DFT results

GaN(0001) with 75% of the surface Ga atoms terminated by NH₂ and 25% by NH₃, after adsorption of 7.6 HF/nm², surface area of 1.05 nm² per cell
functional: r²SCAN+rVV10
remark: the polar slab has an unscreened field
broken backbonds per supercell: 0

initially bare Pd(111), after adsorbing 11.4 F per nm², 0.79 nm² cell
functional: r²SCAN+rVV10
remark: a rebuilt layer, which a real surface needn't reach; its electronic state is in doubt; r2SCAN+rVV10's magnetism here may be an artefact
broken backbonds per supercell: 12